First-principles data

PBE0-D3(BJ) on r2SCAN+rVV10 geometries predicts that the reaction Si-H + H2 → Si-H + H2 of one molecule with one Si-H bond in hydrogenated amorphous silicon nitride (SiN:H) with 20% H (modelled as Si44N62H26) (lowest found in a search over such bonds) (remark: barely checked against measurements; the glass is a bond-switching model; probably about 0.2 eV too low, to judge by coupled cluster on molecules) has a transition-state energy (relative to the free gas and the empty glass) of 1.60 eV.
CCSD(T) with measured sublimation enthalpies predicts that the reaction IrCl(CO)3(g) + 1/2 [AlI3]2(g) → Ir(s) + AlClI2(g) + 3 CO(g) + 1/2 I2(g) has a reaction enthalpy at 298 K of 1.84 eV.